Simulation summary

Formula & Space group & Case & Functional & Remark & Result & measured \\
\hline
SrO$_{2}$ & Cmcm & -1% equibiaxial strain in (001) & DFT-r2SCAN & - & computed smallest direct gap 3.415 eV & - \\
PbGe2S6 & Fdd2 & - & GW (G₀W₀@PBEsol) & doubtful: the result may owe much to the strain of another method's geometry & computed smallest direct gap 1.258 eV & - \\
ordered Sc$_{0.625}$Ga$_{0.375}$N & Immm & lattice parameters set to Sc$_{5}$Al$_{3}$N$_{8}$ values & DFT-r2SCAN & - & computed smallest direct gap 1.024 eV & - \\
Li$_{2}$ZnSnTe$_{4}$ & I-42m & - & DFT-HSE06 & - & computed smallest direct gap 1.360 eV; hole mass (harmonic mean over directions) 0.356 m_e & - \\
LiNbO2 & P63/mmc & -3% uniaxial strain along [11-20] & evGW@r2SCAN & - & computed smallest direct gap 2.552 eV & - \\
ordered SnS0.25Se0.25Te0.5 & R3m, #160 & under biaxial strain of +2.4% in the (11-20) plane & DFT-HSE06 & doubtful: the cells may differ in a second way, such as a distortion that only some of them made, so their differences needn't come from the stated change & computed smallest direct gap 0.473 eV & - \\
Mg$_{4}$Zn$_{3}$O$_{7}$ & I4/mmm & - & DFT-r2SCAN & - & computed smallest direct gap 3.550 eV & - \\
Si2N2O & Cmc21 & -0.8% biaxial strain in the (100) plane & OFR2 & - & computed smallest direct gap 5.075 eV & - \\
AlN & - & -1% [0001] uniaxial strain & DD-r2SCANH & - & computed smallest direct gap 6.543 eV & unstrained AlN (P63mc): band gap 6.3 eV (direct) \\
Sr$_{2}$OsO$_{6}$ & P-3 & - & DFT-HSE06 & - & computed smallest direct gap 2.152 eV & - \\
AgGaS2 & R3m & - & DD-RSH-CAM & - & computed smallest direct gap 2.150 eV & AgGaS2 (chalcopyrite, I-42d): band gap 2.63 eV (direct) \\
ScAuGe & F-43m & - & DFT-PBEsol & - & computed smallest direct gap 0.884 eV & - \\
HfSi$_{2}$GeO$_{8}$ & Cmm2 & under 1.5 GPa & DFT-HSE06 & - & computed smallest direct gap 4.690 eV & - \\
CsAcSSe & R3m & - & RS-DDH & - & computed smallest direct gap 4.283 eV & - \\
Pb$_{4}$ZnTeSe$_{4}$ & I4/m & - & DFT-PBEsol & doubtful: the gap is so narrow that the bands may be crossed or inverted & computed smallest direct gap 0.883 eV & - \\
TeO$_{3}$ & R-3c & - & DFT-HSE06 & - & computed smallest direct gap 2.933 eV & - \\